Simulation summary

Crystal  Symmetry  System  Method  Remark  Result
wurtzite AlN  P63mc  Na on Al's site, net spin 1 μB at charge -1 and 0 μB at charge -2  r2SCAN  such values missed their lab check  Franck–Condon shift dFC in charge state -1, from the geometry of charge state -2 0.39 eV; mean number of phonons emitted (Huang–Rhys factor) on relaxing in charge state -1 from the charge -2 geometry 5.5; effective mode energy in charge state -1, one-dimensional -1/-2 configuration coordinate 49 meV; Franck–Condon shift dFC in charge state -2, from the geometry of charge state -1 0.61 eV; mean number of phonons emitted (Huang–Rhys factor) on relaxing in charge state -2 from the charge -1 geometry 8.3; effective mode energy in charge state -2, one-dimensional -1/-2 configuration coordinate 63 meV
(0001)-oriented wurtzite-phase ZnO, surface-hydroxylated to 5.6 bridging OH groups/nm²  -  O atom (in C3H7O; bonded to C, and to Zn of the surface; accepting 2 H bonds from O) of reacted iPrOH (split into C3H7O (on Zn) and H (on O)), coverage 0.92 per nm²  HSE06 ΔSCF on r2SCAN+rVV10 geometries  not checked against measurements; the slab has an unscreened polarization field; other products may be lower  ΔBE of O 1s with respect to O bonded to H and C in isolated gas-phase iPrOH -4.70 eV